First-principles data

formula & symmetry & functional & remark & enthalpy of formation [eV atom⁻¹] & lab value \\
\hline
BaScSe2 & R-3m & vdW-DF3-opt2 & - & -1.84 & - \\
Cs2SICl3Br2 & Fmm2 & DFT (r2SCAN) & - & -1.11 & - \\
BaCaTiSnO6 & No. 216 & DFT-PBEsol & - & -2.71 & - \\
LuAsTe & P4/nmm & AM05 & - & -1.07 & - \\
ordered LaAg3Al0.5Ga1.5 & No. 187 & hybrid DFT (HSE06) & - & -0.29 & - \\
ordered Ge0.2Sn0.8S & No. 166 & DFT (r2SCAN) & - & -0.35 & - \\
GaAl2Sb3 & No. 71 & rSCAN & doubtful: it includes the strain energy of another functional's geometry & 0.07 & - \\
HfWNb2C4 & No. 47 & DFT-PBEsol & - & -0.55 & - \\
Zr3Sc2Zn & No. 123 & hybrid DFT (HSE06) & - & -0.04 & - \\
KRbLaBiSe4 & No. 10 & DFT (LDA) & doubtful: it includes the strain energy of another functional's geometry & -1.27 & - \\
Sr2LuSbO6 & No. 12 & WC & doubtful: it includes the strain energy of another functional's geometry & -2.76 & - \\
ordered Ga0.5Al0.5N & No. 156 & DFT-PBEsol & - & -1.07 & - \\
ordered Zr0.75Ti0.25N & No. 25 & mBEEF & doubtful: it includes the strain energy of another functional's geometry & -1.75 & - \\
ordered P2Se0.75S0.25 & No. 1 & r²SCAN+D3(BJ) & - & 0.00 & - \\
Sr2SCl2 & No. 164 & rev-vdW-DF2 & - & -2.51 & - \\
Nb3Pd & Pm-3n & SCAN & doubtful: it includes the strain energy of another functional's geometry & -0.23 & - \\
tetragonal LiBO2 & - & RPA@r²SCAN & - & -2.61 & LiBO2 (P21/c): formation enthalpy = -1019.2 kJ/mol (298.15 K) \\
Cs2AuSb & No. 63 & DFT (r2SCAN) & - & -0.64 & - \\
Hf3SnS8 & No. 3 & MACE-MPA-0 (machine-learned potential) & - & -1.13 & - \\
LaCu2BiO2S2 & No. 99 & hybrid DFT (HSE06) & - & -1.47 & - \\
BaSrScTaO6 & Cm & MACE-MPA-0+D3(BJ) (machine-learned potential) & - & -3.43 & - \\
Sc2O3 & R-3c & DFT (r2SCAN) & - & -3.84 & Sc2O3 (Ia-3): formation enthalpy = -1906.7 kJ/mol, or -3.9523 eV/atom (298 K) \\
HfNb2VC4 & No. 139 & PET-MAD-S 1.6 (machine-learned potential) & - & -0.73 & - \\
PdZnIn4 & No. 123 & N12 & - & -0.12 & - \\
MnHgSe2 & No. 166 & DFT-PBEsol & - & -0.32 & - \\
BaCu2GeSe4 & No. 23 & DFT (LDA) & - & -0.66 & - \\
BeInAlSe4 & I-4 & PET-OMat-S (machine-learned potential) & - & -0.73 & - \\
Pd2Tl3 & No. 164 & hybrid DFT (HSE06) & - & -0.29 & - \\
Y2Cu6B & No. 225 & optB86b-vdW & doubtful: it includes the strain energy of another functional's geometry & 0.00 & - \\
KAg3TiSe4 & No. 215 & hybrid DFT (HSE06) & doubtful: it includes the strain energy of another functional's geometry & -0.83 & - \\
SiSb2Te4 & R-3m & MS-B86bl & doubtful: it includes the strain energy of another functional's geometry & 0.01 & - \\
Sr3Co2O6 & No. 139 & r²SCAN+rVV10 & - & -2.29 & - \\